Computed values

Calculations on Hf1 Ir1 Sb1 (Pnma) with rev-vdW-DF2 yield a net spin moment of 0.00 μ_B/atom. With HSEsol, we obtain for K2 P2 Pd1 (Cmcm) a net spin moment of 0.00 μ_B/atom. With r2SCAN meta-GGA, we obtain for O6 Pa1 Sc1 Sr2 (P2<sub>1</sub>/c) a net spin moment of 0.00 μ_B/atom. With r2SCAN+rVV10, we obtain for I1 O3 Tl1 (R3m) a net spin moment of 0.00 μ_B/atom. With r2SCAN meta-GGA, we obtain for H7 La4 Mn2 Si2 (P4mm) a net spin moment of 0.00 μ_B/atom. With r2SCAN+U, we obtain for Co1 Mn1 Ni1 O6 (P312) (remark: the magnetic order is undecided) a net spin moment of 0.22 μ_B/atom. With r2SCAN+U, we obtain for double perovskite La<sub>2</sub>MnCrO<sub>6</sub> a net spin moment of 0.00 μ_B/atom. With r2SCAN meta-GGA, we obtain for Cd2 Hg1 O3 (C2/m) a net spin moment of 0.00 μ_B/atom. Calculations on Al1 La1 Pt1 (P2<sub>1</sub>3) with r2SCAN meta-GGA yield a net spin moment of 0.00 μ_B/atom. Calculations on Ruddlesden–Popper K<sub>2</sub>SrTa<sub>2</sub>O<sub>7</sub> with DFT (PBE) yield a net spin moment of 0.00 μ_B/atom. With r2SCAN meta-GGA, we obtain for Ge1 Na1 Pd1 (P2<sub>1</sub>3) a net spin moment of 0.00 μ_B/atom. With r2SCAN+U+rVV10, we obtain for Ag1 Br6 Mn1 Sb1 (Pnn2) a net spin moment of 0.00 μ_B/atom.